Simulation summary

At the PBE+U level, Ge1 Ni4 O8 Ti1 (F-43m, #216) shows a volume of 10 Å³/atom. At the GGA-PBE level, K2NaCl3 (P-3m1) (+1.2% biaxial strain in the (0001) plane) shows a volume of 29 Å³/atom. According to PET-OMat-S (machine-learned potential), Mn2 Pd1 Rh1 (P4/mmm, #123) (remark: not the ground state) has a bulk modulus of 127 GPa. At the r²SCAN level, Cd1 Mg1 O3 Sn1 (Pmm2, #25) shows a volume of 17 Å³/atom. According to GGA-PBE, Pb1 S1 Sn1 Te1 (C2/m, #12) (uniaxial [010] strain of +1%) has a lattice constant a of 14.46 Å, a lattice constant b of 4.435 Å, a lattice constant c of 7.592 Å, a density of 6.724 g/cm³, a mean distance to the nearest neighbour of 3.014 Å and a shortest distance from Sn to its first shell of neighbours of 2.897 Å. At the GGA-PBEsol level, Nb1 O6 Sr2 Ti1 (P4/mmm, #123) ((001) biaxial strain, ε = -1%) shows a density of states within about 0.2 eV of the Fermi level of 0.185 states/eV per atom, an energy relative to the unstrained cell of 3.469 meV/atom and a mean in-plane stress, positive in tension of -4.379 GPa. According to GGA-PBEsol, Na2 Tl1 (P6/mmm, #191) has a bulk modulus of 16 GPa. At the HSE level, O6 Th1 Ti2 (C2/c, #15) shows a computed band gap of 4.9 eV. At the MACE-MPA-0 (machine-learned potential) level, Pb2ZrSnO6 (Amm2) shows a volume of 15 Å³/atom. At the GGA-PBE level, As1 In4 P1 Sb2 (R3m, #160) shows a density of states within about 0.2 eV of the Fermi level of 0.051 states/eV per atom. At the GGA-PBEsol level, Mg1 Mn1 O2 (R-3m, #166) (remark: not the ground state; without LO-TO splitting) shows a top optical phonon of 515 cm-1. At the r²SCAN level, Cr1 K1 O4 Sn1 (Cc, #9) shows a largest spin moment on one atom of 2.750 μB. According to r²SCAN, RbB2C6 (Amm2) has a density of states within about 0.2 eV of the Fermi level of 0.220 states/eV per atom. According to LAK, Sr2FeBiO6 (Fm-3m) (remark: not the ground state; doubtful) has a volume of 14 Å³/atom. According to PBE+D3(BJ), S1 Se3 Sn1 Zr1 (P3m1, #156) ((0001) biaxial strain, ε = +2%) has a computed band gap of 0.4 eV. At the GGA-PBE level, a two-dimensional structure of Mo1 O2 (ε_biax = +1% in plane) shows an electron affinity of 5.8 eV. According to r²SCAN, Hf1 O6 Sr1 Ti2 (R32, #155) (pressurized to 6 GPa) has a net moment of 0.2 μB/atom. At the GGA-PBE level, Co2 Ir1 (Immm, #71) ((010) biaxial strain, ε = +1.5%) shows a density of states within about 0.4 eV of the Fermi level of 1.470 states/eV per atom, a largest spin moment on one atom of 1.316 μB, an energy relative to the unstrained cell of 6.326 meV/atom and a mean in-plane stress, positive in tension of 5.315 GPa. At the GGA-PBE level, Cd1 Cu2 Te4 Ti1 (I-42m, #121) (uniaxial [110] strain of +0.5%) (remark: doubtful) shows a hole mass (harmonic mean over directions) of 0.466 m_e. According to LDA, orthorhombic InVO4 has an energy of formation of -2.3 eV/atom. According to PBE+U, Mn5 Ni4 O16 Zn3 (P-4m2, #115) has a volume of 11 Å³/atom. At the GGA-PBEsol level, cubic ZrOS ((001) biaxial strain, ε = +0.75%) shows a hole mass (harmonic mean over directions) of 0.635 m_e, an energy relative to the unstrained cell of 0.997 meV/atom and a mean in-plane stress, positive in tension of 1.539 GPa. At the rVV10 level, bcc Fe (Im-3m, #229) shows a net moment of 2.1 μB/atom. As measured, it has a saturation moment per atom of 2.2 μB (bcc, 0 K). At the r²SCAN level, Al1 N6 Sc2 Y3 (P2/m, #10) shows a mean electron mass of 0.28 m_e.